DFT results

Calculations on Mg2Sc3MnS8 [R-3m] (at 3 GPa) with GGA-PBEsol yield a lattice constant a of 7.343 Å, a lattice constant c of 17.78 Å, a density of 2.969 g/cm³, a mean distance to the nearest neighbour of 2.420 Å, a shortest distance from Sc to its first shell of neighbours of 2.518 Å and a longest distance from Sc to its first shell of neighbours of 2.537 Å.

With r2SCAN+rVV10, we obtain for CrSCl [Pmmn] (remark: doubtful) a mean electron effective mass of 0.79 m_e.

With vdW-DF-cx, we obtain for Pd3Si4 [R-3m, rhombohedral] a density of states within about 0.2 eV of the Fermi level of 0.325 states/eV per atom.

Calculations on SnPb3O [Pm-3m, cubic] with GGA-PBEsol yield a lowest optical phonon at the zone centre (negative if imaginary) of 31.65 cm⁻¹.

Calculations on CuAg2Co [P4/mmm, tetragonal] (on the lattice of CoPt2Cu) with r²SCAN yield a mean distance to the nearest neighbour of 2.635 Å and a mean distance from the Ag site to its 12 nearest neighbours of 2.669 Å.

With GGA-PBEsol, we obtain for Ru2Co11NiZn2 [I4/mmm] a volume of 11.0 Å³/atom.

Calculations on CuPt [Cmmm, orthorhombic] with DFT-LDA (remark: doubtful: it includes the strain energy of another functional's geometry) yield a formation energy of -0.08 eV/atom.

With r2SCAN+D3(BJ), we obtain for KOsOCl4 [C2/m] (-1.6% uniaxial strain along [010]) (remark: doubtful: the k-mesh, or the interpolation on it, may be too coarse) a net magnetic moment of 0.14 μB/atom.

With r²SCAN, we obtain for Al5CsS8 [C2/m, monoclinic] a calculated band gap of 2.52 eV.

With GGA-PBEsol, we obtain for Co4RuZr [F-43m, cubic] (+2% biaxial strain in the (001) plane, other dimensions held) a mean distance to the nearest neighbour of 2.513 Å, a shortest distance from Co to its first shell of neighbours of 2.378 Å and a longest distance from Co to its first shell of neighbours of 2.411 Å.

With GGA-PBEsol, we obtain for Be4HgSeTe4 [Cm, monoclinic] (at 4.5 GPa) a volume of 21.5 Å³/atom.

Calculations on BiLi9Sb2 [Immm, orthorhombic] (+1.5% biaxial strain in the (001) plane) with HSE (remark: doubtful: the step to a band edge, which was taken from another method's bands, may not hold here) yield a calculated band gap of 0.99 eV.